Simulation summary

Compound; Symmetry; Case; Method; Remark; Result
indium gallium zinc oxide; R3m; N_O, at the 3a Wyckoff position with 3 Ga nearest neighbours, average distance 1.91 Å; G0W0 from r2SCAN + r2SCAN relaxation energies; "the host's gap may be too narrow; the carriers probably lie mostly on the host's atoms; not converged with the cell's size; not checked against measurements"; (0/-1) level relative to the valence band maximum 2.61 eV
alpha-alumina; -; Cl_O–V_Al pair, q = -1, S = 1/2, approximately C1 symmetry; PBEsol on HSE06 geometries; -; "N↑ − N↓ summed over all Al atoms 0.00 electrons; N↑ − N↓ summed over all Cl atoms 0.09 electrons; N↑ − N↓ summed over all O atoms 0.90 electrons"
an O vacancy in amorphous In-Ga-Zn oxide (In:Ga:Zn = 1:1:4); -; mean over 4 sites with 1 In + 1 Ga + 2 Zn around the O site, Fermi level at the conduction band minimum, against ½O2; hybrid DFT (HSE06); "a learned potential made the glass; not checked against measurements"; defect formation energy, q = +2 3.18 eV
reaction Mo(N(CH3)2)4(g) + 7/4 CH3OH(g) → Mo(s) + HN(CH3)2(g) + 7/4 CO(g) + 3/2 N2(g) + 6 CH4(g); -; -; rev-vdW-DF2; this method missed its lab check, putting depositions too far uphill; "electronic contribution to the reaction energy -2.02 eV; free energy of reaction, ΔG_r, at 200 °C and a partial pressure of 1 bar for each gas -7.61 eV; free energy of reaction, ΔG_r, at 300 °C and a partial pressure of 1 bar for each gas -8.64 eV; free energy of reaction, ΔG_r, at 400 °C and a partial pressure of 1 bar for each gas -9.66 eV"
B2 RuAl; Pm-3m; r2SCAN structure; PBEsol + Boltzmann transport with a constant relaxation time; the same calculation in r2SCAN missed its lab check on Hall coefficients for a constant mean free path; 295 K ordinary Hall coeff. (low field, − for electrons, + for holes) 1.19 ×10⁻¹⁰ m³/C
gaseous MeCp; -; name: methylcyclopentadienyl radical; ωB97X-D3(BJ); -; "sum of Hirshfeld atomic charges in the CH3 group 0.06 e; q_Hirshfeld of the C atom not bonded to H 0.03 e; min. signed Hirshfeld charge on one CH unit -0.06 e; most positive Hirshfeld fragment charge of any CH unit 0.02 e; Hirshfeld spin population on the CH3 group 0.08; Hirshfeld spin density on the carbon bearing no hydrogen atoms 0.38"
hydroxylated α-quartz SiO2(0001) (9.7 geminal silanols/nm²); -; etch step (*O)2SiF2 + HCl(g) + H2O(g) → (*O)SiClF2 + *OH + H2O(g) (HCl breaking the Si-O back bond, with H2O as the proton's relay), lateral cell size: 1.44 nm²; r2SCAN+rVV10; "not checked against measurements; a better way to the gas may need less"; desorption energy of the gas-phase product 0.63 eV
fcc Ir(111) / 1 atomic plane of hcp Ti(0001) / fcc Ir(111) junction; -; layers named in order from the bottom, domain matching 16:13:16 in surface cells, strain within 1.8%, close-packed rows offset in azimuth by 14° then 14° relative to the preceding layer, one lead twinned relative to the other; r2SCAN + Landauer transport; "this method missed its lab check on sharp joins of pure metals; an idealized interface; a layer is distorted or partly rebuilt"; "RA 0.989 fΩ m²; average reflection probability R 65.2 %; conductance per area from the Landauer formula 0.6598 ×10¹⁵ S/m²"
nitrogen substituted on the oxygen site at the 180° domain wall on (010) in ferroelectric Pca2_1 Hf0.5Zr0.5O2; -; with the tetragonal pattern reversed and the polar layers in register, which is locally Pbca, cations ordered in planes that alternate along c, at +1% biaxial strain across the polar axis, charge -1, defect at (0.25, 0.75, 0.25) of the non-polar parent's cell, 3-fold O site, one defect per 53 Å² of wall, wall moving with oxygen crossing the cation plane; HSE06 on r2SCAN+rVV10 geometries; not checked against measurements; pristine-wall migration barrier for the same area of wall 0.897 eV
the gas-phase ion-pair formation e⁻ + HfCl(OH)2 → HfCl(OH)⁺ + OH⁻ + e⁻; -; -; PBE0-D3(BJ)//ωB97X-D3(BJ); not checked against measurements; minimum energy thermochemically required for the reaction at 0 K 10.89 eV
a (100) superlattice of rutile TiO2 and SiO2; -; 5 and 1 cation planes in turn, stress-free, space group P2/m, the ideal rutile cell's axes; PBEsol on r2SCAN+rVV10 geometries; this method missed its lab check; "electronic contribution to the permittivity along a 6.51; b-axis optical permittivity 6.52; clamped-ion dielectric constant in the c direction 8.13"
amorphous SiN:H containing 20 at.% hydrogen (modeled as Si44N62H26); -; reaction Si-H + H2S → Si-SH + H2 of one molecule with one Si-H bond, at one 1.47 Å bond picked as typical, with the attacked Si bonded to 1 H and 3 N, and the leaving H to 1 Si, with the molecule beside it, before it reacts; r2SCAN+rVV10; the glass is a bond-switching model; "leaving-group distance d(Si–H_lg) at the attacked Si 1.45 angstrom; Si–S distance (attacked atom to the molecule's S) 3.52 angstrom; interatomic distance between the reacting molecule's S and the migrating H 1.35 angstrom; distance of the transferred hydrogen atom from the leaving hydrogen atom 2.63 angstrom"
β-Si3N4(0001) with Si-H and NH surface densities of 6.0 and 6.0 nm⁻²; -; reaction N-H* + HfCl4 → N-HfCl3* + HCl, 1.50 nm² periodic slab model; ωB97M-V//r2SCAN+rVV10; "not checked against measurements; the gaseous product is hardly bound there"; reaction energy to the adsorbed products, relative to the separated reactants 0.72 eV
adsorbed C2H2 on the clean (001) surface of C54-TiSi2; -; adsorbed without dissociation, 0.64/nm²; r2SCAN+rVV10; "the thin slab distorts; the surface is metastable, as it has a lower form"; "shortest C-Ti bond length between adsorbate and surface 2.35 angstrom; shortest C-Si bond length between adsorbate and surface 1.86 angstrom; largest C-C bond length change upon adsorption 0.195 angstrom; largest adsorption-induced change in C-H bond length 0.029 angstrom"
amorphous In-Zn mixed oxide with a molar In-to-Zn ratio of 1:2; -; O atom (bonded to 1 In and 3 Zn at 1.98 to 2.15 Å), no defects, quench #2; r2SCAN with semicore states; "such values missed their lab check; a learned potential made the glass"; ¹⁷O C_Q 3.09 MHz
pristine Ru(0001); -; "(cyclopentadienyl)tris(dimethylamido)hafnium adsorbed on a full inhibitor layer of iodoethane (bound by EtI → C2H4* + I* + ½ H2; 2.5 per nm²), less one molecule per cell,, 1.57 nm² periodic slab model"; r2SCAN+rVV10; not checked against measurements; adsorption energy of the intact molecule, negative when bound -2.15 eV